Calculated properties

When L10 PtZn [P4/mmm, no. 123] is calculated with r2SCAN (remark: not checked against measurements), the electron-phonon coupling constant λ is 0.158, the electron–phonon transport coupling parameter λ_tr for current along a is 0.151, the λ_tr along the c axis is 0.180 and the logarithmically averaged phonon energy ħω_log is 12.0 meV.
We ran B2GP-PLYP-D3(BJ)//ωB97X-D3(BJ) on the gas-phase dissociative electron attachment e⁻ + SiCpF → SiF⁻ + Cp (remark: not checked against measurements) and found that its thermodynamic threshold (T = 0 K) is 2.54 eV.
When polar orthorhombic (Pca2_1) HfO2, Si on 6.25% of cation sites, uncompensated O vacancies on 1.56% of O sites (fully relaxed, one Hf30Si2O63 special quasirandom structure (SQS), single-domain, x_1 along the long axis and x_3 along P, with P referenced to fluorite) is calculated with PBEsol (remark: not checked against measurements), the elastic stiffness constant C44 is 85 GPa, the elastic stiffness constant C55 is 62 GPa and the elastic stiffness constant C66 is 103 GPa.
We ran DD-PBE0 on HSE06 geometries on Ga-site Mn in hexagonal gallium nitride (charge -1, spin 5/2, about C3v symmetry, nucleus: Ga with 4 N at 1.91 to 1.97 Å, 3.18 Å from the atom with the most spin, mean of 3 alike) (remark: the isotropic part lacks core polarization) and found that its ⁶⁹Ga isotropic hyperfine coupling is 8.09 MHz and its b(⁶⁹Ga) (axial hf term, A∥ = a + 2b) is 0.60 MHz.
We ran r2SCAN on r2SCAN+rVV10 geometries on a surface Ir atom (bonded to H and 9 Ir; 1.2 Å below the adsorbate-free surface's top heavy atom) beside intact adsorbed SiMe3(NMe2) on Ir(111)-(2×2) with 0.25 ML of O in fcc sites (0.98 nm⁻² coverage) (remark: at best metastable, as a reacted form is lower) and found that its Bader charge on Ir in the ground state is -0.04 e and its Bader charge on Ir in the core-hole state, including the charge of the hole is -0.20 e.
When the first transition state in the aqueous cleavage of the Si-O bond of Si(NHSiH3)2(OH)-OSiH3 (a cluster model of silicon oxynitride) by HF2⁻ (3 further explicit waters, etchant at 1 mol/L, associative path; at this point: Si-F forms) is calculated with ωB97M-V/SMD//B3LYP-D4, the WBI(Si–O_leaving) is 0.62, the IAO-derived charge of the silicon center is 1.81 e, the charge of the departing O atom in the intrinsic atomic orbital basis is -1.01 e and the Wiberg bond index (WBI) for the incipient Si–F bond is 0.18.
When wurtzite AlN doped with 16.7% La on the cation sites ((0001) thin film, 0% epitaxial strain, one Al40La8N48 SQS supercell, lowest unconstrained path found for ferroelectric switching of 48 f.u.) is calculated with r2SCAN+rVV10 (remark: not checked against measurements), the energy barrier for polarization reversal is 44.3 meV per formula unit.
When HBr adsorbed on Ge(100)-(2×1) with one OH and one H per dimer, all OH on the same side of the row (coverage 0.78 per nm², reacted: split into Br (unbound) and H (on O), 1 Br-H bond opened) is calculated with RPBE-D3//r2SCAN+rVV10 (remark: not checked against measurements; other products may be lower), the reactive adsorption energy from the gas (negative if exothermic) is -0.81 eV.
When the reaction [C4H9S]* + Ru(chd)(CO)3 → [C4H9S]Ru(chd)(CO)2* + CO (Ru(chd)(CO)3 = tricarbonyl(1,3-cyclohexadiene)ruthenium) at a full inhibitor layer of butanethiol (bound by BuSH → C4H9S* + ½ H2; 5.6 per nm²), less one molecule per cell, on clean TiN(100) (cell footprint 1.78 nm²) is calculated with rev-vdW-DF2//r2SCAN+rVV10 (remark: not checked against measurements; other bonds change too; the reference layer relaxed to a lower form), the ΔE_r for forming the adsorbed products from the non-interacting reactants is 1.35 eV and the overall reaction energy, separated reactants to separated products is 1.36 eV.
We ran rev-vdW-DF2 on r2SCAN+rVV10 geometries on the reaction Al-O + H2S → Al-SH + H-O of one molecule with one Al-O bond in Al2O3 glass (mean of representative bonds, n = 3) (remark: the same calculation in r2SCAN+rVV10 missed its lab check on reaction energies; a learned potential made the glass; the search is unsure in glasses with a metal; many such bonds gave no path; at some sites the attacked bond doesn't fully break; at some sites it includes a lasting rearrangement of the glass) and found that its reaction energy ΔE referenced to the isolated molecule and the bare glass, negative if favorable is 3.34 eV.
We ran B2GP-PLYP-D3(BJ)//ωB97X-D3(BJ) on the gas-phase dissociative ionization e⁻ + SnMe3(Me-amd) → SnMe2(Me-amd)⁺ + CH3 + 2 e⁻ (Me-amd: N,N'-dimethylacetamidinato) (remark: not checked against measurements) and found that its thermodynamic threshold (T = 0 K) is 7.56 eV.
When an isolated system of two neutral selenium atoms (state: lowest found, energy reference: free atoms) is calculated with scalar-relativistic PBE0 (remark: not checked against measurements), the potential energy of interaction with the atoms 0.6 Å apart is 1049.1 eV, the potential energy of interaction with the atoms 0.7 Å apart is 580.4 eV, the potential energy of interaction with the atoms 0.8 Å apart is 337.6 eV, the potential energy of interaction with the atoms 0.9 Å apart is 207.7 eV, the potential energy of interaction with the atoms 1 Å apart is 132.8 eV and the potential energy of interaction with the atoms 1.1 Å apart is 86.27 eV.
We ran r2SCAN+rVV10 on the SrVO3(001)/Pca2_1-HfO2(001)/SrVO3(001) heterostructure in short circuit with SrO electrode termination at both interfaces (8 cation planes thick, cubic perovskite SrVO3 strained to fit the film, abrupt single-domain model, polarization counted from cubic fluorite, planes counted from the interface that the polarization points away from) (remark: not checked against measurements; the electrode is strained by up to 7.2%) and found that its DOS(E_F) of cation plane 7 is 0.00022 per eV per cation and its DOS(E_F) of cation plane 8 is 0.0082 per eV per cation.
When Hf0.5Zr0.5O2 (polar orthorhombic, Pca2_1) co-doped with La on 6.25% and Ga on 6.25% of cation sites, with charge-compensating vacancies on 3.12% of the O sublattice (fully relaxed, one Hf14Zr14La2Ga2O62 special quasirandom structure (SQS), single-domain, x_1 along the long axis and x_3 along P, with P referenced to fluorite) is calculated with r2SCAN (remark: not checked against measurements), the elastic stiffness constant C11 is 320 GPa, the elastic stiffness constant C22 is 337 GPa, the elastic stiffness constant C33 is 354 GPa, the elastic stiffness constant C23 is 121 GPa, the elastic stiffness constant C13 is 104 GPa and the elastic stiffness constant C12 is 125 GPa.
We ran ωB97M-V//ωB97X-D3(BJ) on the gas-phase dissociative electron attachment e⁻ + ZrMe2 → ZrMe + CH3⁻ (remark: not checked against measurements; a ground state's spin is unsure) and found that its thermodynamic threshold (T = 0 K) is 2.87 eV.
We ran r2SCAN on Mg-site Pb in rock-salt magnesium oxide and found that its Bader charge on Pb for defect charge state q = +2 is 2.12 e, its Bader charge on Pb for defect charge state q = +1 is 1.60 e and its Bader charge on Pb for defect charge state q = 0 is 1.20 e.
We ran HSE06-D3(BJ)//r2SCAN+rVV10 on the reaction Ti* + F* + HCl(g) → TiCl* + HF(g) at a top Ti atom (originally bonded to 4 O and 2 F) on fluorinated anatase TiO2(101), with 10.3 F per nm² (simulation cell with a 1.16 nm² cross-section parallel to the surface) (remark: not checked against measurements) and found that its ΔE_uptake of the ligand is 0.09 eV.
We ran r2SCAN on non-defect O atom near the interface of a-InGa3Zn2O8 with an a-HfO2 overlayer (2.6 Å into the amorphous InGa3Zn2O8 from interface 2, total charge +1, reaction: O-H → H on another O, sought towards the channel's middle) (remark: one path at one site in one model; not checked against measurements) and found that its energy barrier from the initial state to the transition state is 0.52 eV, its E_TS − E_FS is 0.08 eV and its reaction energy is 0.44 eV.
We ran r2SCAN+rVV10 on ZnEt2 adsorbed on bare α-MoO3(010) (coverage 0.77 × 10¹⁴ cm⁻², molecular state) (remark: not checked against measurements; the program warned about an electronic state; the gap nearly closes, so it's sensitive to the cell and method; at best metastable, as a reacted form is lower in r2SCAN+rVV10) and found that its binding energy to the surface (negative if bound) is -0.96 eV.
When a freestanding (010)-oriented monoclinic HfO2 (P21/c) thin film with a thickness of 6 cation layers (HCl coverage of 1 per 26 Å² on each side) is calculated with one-shot HSE06 on r2SCAN+rVV10 orbitals and geometries (remark: not checked against measurements; sensitive to the arrangement of H; the k-mesh can miss a band edge), the average bulk-based EA of the two surfaces is 3.34 eV.
We ran r2SCAN+rVV10//rev-vdW-DF2 on the reaction BH2OC(CH3)(CHC(CH3)(O))* → acac* + BH2* on Ru(0001) (acac: acetylacetonate) (remark: the same calculation in rev-vdW-DF2 missed its lab check) and found that its activation energy from the adsorbed reactant is 1.10 eV and its transition-state energy relative to the gas-phase reactant is -2.19 eV.
When Sn on Zn's site in ZnInGaO4 [R3m] is calculated with HSE06 (remark: a further charge may be stable), the highest thermodynamically stable charge state is 2 e and the lowest thermodynamically stable charge state is 0.00 e.
When HCN(ads) on CoSi2(110) with Co/Si termination is calculated with optB88-vdW//rev-vdW-DF2 (remark: the same calculation in rev-vdW-DF2 missed its lab check on binding energies), the Gibbs free energy change on adsorption (harmonic) at 200 °C and 10 Pa is -0.12 eV, the Gibbs free energy change on adsorption (harmonic) at 300 °C and 10 Pa is 0.14 eV and the Gibbs free energy change on adsorption (harmonic) at 400 °C and 10 Pa is 0.40 eV.
We ran HISS on substitutional N on the O site in amorphous In-Ga-O (In:Ga = 1:5) (site: O, original bonds: O–Ga 1.87 Å, O–Ga 1.91 Å, O–Ga 1.92 Å) (remark: a learned potential made the glass; not checked against measurements, and a related check on crystals missed; one site in one model) and found that its (+1/-1) CTL below the CBM is 1.17 eV and its (+1/-1) CTL above the VBM is 3.05 eV.